Sn2Ge2Se3Te [Pm, No. 6], biaxial ε∥ = -0.75%, (001) plane
functional: rev-vdW-DF2
E_strained − E_unstrained: 0.881 meV/atom
avg. in-plane stress (+ = tension): -0.602 GPa

indium gallium zinc oxide [R3m, No. 160], biaxial ε∥ = -0.8%, (0001) plane
functional: r2SCAN+rVV10
E_strained − E_unstrained: 1.379 meV/atom
avg. in-plane stress (+ = tension): -2.447 GPa

Cs4InVP4 [I222, No. 23], applied [010]–[100] shear of +2.25%
functional: PBE
E_strained − E_unstrained: 0.808 meV/atom
σ_shear: 0.320 GPa

In5As4Sb [I-4m2], +1.5% shear strain between [100] and [001]
functional: PBE+D4
E_strained − E_unstrained: 0.633 meV/atom
σ_shear: 0.467 GPa